1. alpha-quartz silicon(IV) oxide (space group P3_221), nearest-neighbor C_Si–C_O pair, most favourable atomic arrangement for each defect charge: DD-r2SCAN (remark: not checked against measurements) ε(2+/+) − E_v 3.33 eV, pressure derivative of the (+2/+1) level position above the valence-band maximum 46 meV/GPa, pressure coefficient of the (+2/+1) transition level relative to the conduction band, as depth below the CBM 83 meV/GPa
2. Ge(100) slab with I surface coverage of 12.5 atoms per square nanometre, built from the bare p(2×2) surface with buckled dimers, reaction 1/2 I2(g) → I(surface), 1.28 nm² slab cell: r2SCAN+rVV10 (remark: this method missed its lab check on metals; a lower structure may exist; a rebuilt layer, which a real surface needn't reach) average ΔE of reaction over the coverage range from zero to the present coverage -1.00 eV, mean reaction energy between 9.4 nm⁻² and this coverage -0.53 eV
3. monoclinic HfO2 (space group P21/c), Ca on Hf's site next to W on Hf's site, charge -2, spin 1, about C1 symmetry, nucleus: O with 1 W at 1.97 Å, 1 Hf at 2.00 Å and 1 Ca at 2.34 Å, 1.97 Å from the atom with the most spin: r2SCAN on HSE06 geometries (remark: in a test radical the isotropic part was over 25% off the all-electron value) Fermi contact hyperfine coupling a_iso of ¹⁷O -2.81 MHz, A_dip(¹⁷O) (A∥ = A_iso + 2A_dip) -2.65 MHz
4. clean Rh(111), band of the skeletal bend at CH bonded to two C and Rh (mixed with the antisymmetric Rh-C stretch of CH bonded to two C and Rh; Rh-C stretch of CH bonded to two C and Rh; the 3rd highest in wavenumber of 3 such; one mode per cell) at the reacting site after the step RuCp2 → Ru(C5H5)* + C5H5*, 1.0 nm² per periodic cell: PBEsol (remark: not checked against measurements; the product may have lower forms) IR band intensity per simulation cell (electric field along the surface normal) 0.0 km/mol
5. In dangling bond (back-bonded to two As and one O) near the HfO2/In-terminated InAs(001) interface, 0.3 Å into the InAs from interface 1, the upper cation-terminated (001) face of InAs against HfO2, total charge 0, reaction: In• + NH3 → In-NH2 + H: RPBE (remark: one path at one site in one model; the released atom ends up bonded, not free; not checked against measurements) transition-state energy relative to the isolated neutral dangling bond and gas-phase NH3 2.62 eV, E_FS relative to neutral DB + NH3(g) 1.81 eV
6. amorphous indium-gallium oxide (1:2 In:Ga), O atom (bonded to 1 In and 2 Ga at 1.81 to 2.14 Å), undefected host, quenched structure no. 6: r2SCAN with semicore states (remark: such values missed their lab check; a learned potential made the glass) ¹⁷O NMR quadrupolar coupling parameter C_Q 5.17 MHz
7. diamond (carbon), nearest-neighbor Mg_C–Be_C pair, charge +1, spin 1/2, about Cs symmetry, nucleus: Mg with 1 Be at 1.91 Å and 8 C at 2.02 to 2.58 Å, part of the defect, 2.02 Å from the atom with the most spin: PBEsol on HSE06 geometries (remark: the isotropic part lacks core polarization) ²⁵Mg isotropic hyperfine coupling constant 3.75 MHz, ²⁵Mg axial hyperfine parameter b (A∥ = a + 2b) 1.61 MHz
8. gaseous GeH3Ph, name: phenylgermane: binary-encounter-Bethe (BEB) theory on Hartree-Fock orbitals with an ωB97M-V threshold (remark: this method missed its lab check) maximum of the total ionization cross section σ_ion(E) for electron collisions 16.8 Å²
9. Si monovacancy near the interface between SiO2 and Si(111), 4.7 Å inside the Si as measured from interface 2, site with 4 bonds to Si, E_F = 0 (VBM of Si), relative to elemental Si: HSE06 (remark: one site in one model; not checked against measurements) formation energy of the defect with charge q = +1 3.70 eV, formation energy of the defect with charge q = 0 3.60 eV, formation energy of the defect with charge q = -1 4.45 eV, formation energy of the defect with charge q = -2 5.78 eV
10. InAl3P4 (space group P-43m), interstitial C, an ordered alloy: r2SCAN with HSE06 band edges (remark: a lower state may be missing) lowest thermodynamically stable charge state -1 e
11. CuInP2S6-type monolayer of CuInP2Se6, ε_xx = ε_yy = -2%, non-polar configuration with a and b of the polar phase: PBEsol (remark: not checked against measurements) total energy minus that of the polar form 4.89 meV per 10-atom cell
12. N on O's site near the interface of amorphous HfO2 on amorphous InGa3Zn2O8, 0.6 Å into the amorphous InGa3Zn2O8 from interface 1: r2SCAN (remark: one site in one model; a metastable level in HSE06; the glass itself may hold the carrier; includes a wider rearrangement of the stack; an unsure charge correction; the same calculation in HSE06 missed its lab check) (+5/+4) charge transition level above the a-InGa3Zn2O8 VBM 0.88 eV
13. (Mg, Zr) co-doped layered hexagonal GaN with 8.33% Mg and 8.33% Zr on the cation sites, layers held flat, epitaxially strained to the (0001) plane of the wurtzite phase at +2% biaxial strain, single Ga40Mg4Zr4N48 SQS: r2SCAN+rVV10 average Bader charge per Ga atom 1.69 e, average Bader charge per Mg atom 1.71 e, average Bader charge per Zr atom 2.32 e, average Bader charge per N atom -1.75 e
14. initially clean Nb(110) after adsorption of 6.5 I atoms per nm², removal of one surface atom as NbI3(g), 0.92 nm² slab cell: RPBE//r2SCAN+rVV10 (remark: not checked against measurements; an upper bound) energy of removal at the most favourable site found, using surface ligands where any are needed 5.74 eV
15. amorphous mixed oxide of indium, gallium and zinc in the atomic proportions 3:2:1, In atom (with a share of the trapped electrons; neighbours O at 2.19, 2.25, 2.27 and 2.27 Å; nearest metal In at 2.98 Å; 2.76 Å from the defect) at interstitial H (charge -1; as a hydroxyl; nearest metals Ga at 2.5 Å, Ga at 2.6 Å, Ga at 2.6 Å, In at 2.8 Å and In at 2.8 Å): HSE06 ΔSCF on r2SCAN geometries (remark: not checked against measurements; a learned potential made the glass; it may ionize in a larger cell; metals trap two of the electrons, and in HSE06 such forms are almost never as stable as charge +1; includes a lasting rearrangement of the glass; without the cell's charged background, about 0.2 eV higher per unit of positive charge) In 3d core-level shift (CLS) from the mean In binding energy in the pristine film -0.32 eV
16. 4H-SiC (P63mc) doped with manganese to 3.0×10²¹ cm⁻³ (6.25% of the carbon sites), ordered neutral dopants, h site next to 4 Si, undoped-host r2SCAN lattice, site symmetry Cs, no SOC: LAK on r2SCAN geometries (remark: not checked against measurements; another form is close in energy, and other methods may prefer it) computed mean energy of the third-lowest minority-spin impurity band in the gap (above the valence band edge) 1.26 eV, computed bottom of the third-lowest minority-spin impurity band in the gap (above the valence band edge) 0.95 eV, computed top of the third-lowest minority-spin impurity band in the gap (above the valence band edge) 1.53 eV, filling of the third-lowest minority-spin impurity band in the gap 100 %, share on Mn of the third-lowest minority-spin impurity band in the gap 63 %, share on Mn's neighbors of the third-lowest minority-spin impurity band in the gap 17 %
17. zincblende gallium monoarsenide, nearest-neighbor Vac_Ga–Se_As pair, charge -1, spin 1/2, about Cs symmetry, nucleus: As with 4 Ga at 2.45 to 2.47 Å, 4.15 Å from the atom with the most spin, mean of 2 alike: PBEsol on HSE06 geometries (remark: probably depends on the cell's size; the isotropic part lacks core polarization; in a test radical the isotropic part was over 25% off the all-electron value) isotropic hyperfine coupling to arsenic-75 8.59 MHz, ⁷⁵As anisotropic HFCC (A∥ − A_iso)/2 9.94 MHz
18. bilayer In2S3 in the α-In2Se3 structure with oppositely polarized layers (tetrahedral sides inward, AcBbA BcCaB stacking), 4 GPa out-of-plane compression, bottom-to-top site notation, anions capitalized: optB86b-vdW (remark: not checked against measurements; a layer's own planes slip at some shifts, so it may keep its form only by symmetry) computed band-gap energy 0.96 eV
19. otherwise unpassivated GaSb(110) surface, reaction AsH2* + H* → AsH* + H2(g) (elimination from an adsorbed fragment; the group's H leaves with the other site's H) at two bonded surface atoms (Ga-AsH2 and Sb-H), in-plane supercell area 1.58 nm²: transition-state theory on rev-vdW-DF2//r2SCAN+rVV10 (remark: not checked against measurements) log10 of the rate constant in s⁻¹ at 400 °C 3.7, log10 of the rate constant in s⁻¹ at 550 °C 5.2, log10 of the rate constant in s⁻¹ at 700 °C 6.2
20. amorphous In-Ga-Zn oxide (In:Ga:Zn = 4:1:1), O atom (bonded to 3 In at 2.11 Å), defect-free, quenched sample 5: r2SCAN with semicore states (remark: such values missed their lab check; a learned potential made the glass) ¹⁷O NMR quadrupolar coupling parameter C_Q 3.46 MHz
21. trinickel silicide (Ni3Si) (space group Pm-3m), interstitial S (S_i) diffusion: r2SCAN+rVV10 + harmonic transition-state theory on rescaled r2SCAN geometries and vibrations (remark: not checked against measurements; the small cell strains the interstitial, raising its energy; the small cell strains the saddle, raising its energy; one hop wasn't confirmed by a DFT saddle, so a barrier may be higher; most of the impurity would be trapped at vacancies, so a measured diffusivity would be lower) log10 of the diffusion coefficient in m²/s at 100 °C -13.5, log10 of the diffusion coefficient in m²/s at 400 °C -10.5, log10 of the diffusion coefficient in m²/s at 800 °C -9.2, diffusion E_a (local Arrhenius slope, 400 °C) 0.47 eV, log10 D_0 (D_0 in m²/s, T = 400 °C) -6.9
22. single-layer α-In2Se3-structured Ga2S2Se with atomic planes S/Ga/Se/Ga/S from the bottom up, in a form that is polar, but stacked as AbBaC, on its own relaxed lattice: PBEsol (remark: not checked against measurements) energy measured from that of the polar configuration 2.45 meV per 5-atom cell
23. the aqueous cleavage of the In-O bond of In(OH)2(H2O)-OGa(OH)2(H2O) (a cluster model of an oxide of In, Ga, Zn or Sn, such as IGZO or ITO) by H3PO4, 3 further explicit waters, etchant at 1 mol/L, an alternative to the lowest path found, a path on which the metal first binds the new group: LC-ωPBE-D3(BJ)/SMD//B3LYP-D4 (remark: this method missed its lab check; the metal has fewer neighbors than in many solids, so may react far more easily than its film; the metal may hold too few waters; ωB97M-V's barriers on metals are below measured ones; forms with a further bridge, which can be much lower, were left out) effective activation Gibbs energy at 25 °C (maximum rise above the lowest preceding minimum, reactants included) 45.3 kJ/mol
24. bixbyite In2O3(111) with a bridging hydroxyl coverage of 3.4 OH/nm², reaction O-H* + WF6 → O-WF5* + HF (first ligand exchange), in-plane supercell area 1.78 nm²: RPBE//r2SCAN+rVV10 (remark: r2SCAN+rVV10 missed its lab check on barriers; other bonds change too) E_a from the adsorbed state 0.23 eV, E_TS − E(separated reactants) -0.04 eV, reverse barrier from the adsorbed products 0.75 eV, energetic span of the reaction path, desorption included (largest rise from any state to a later one) 0.54 eV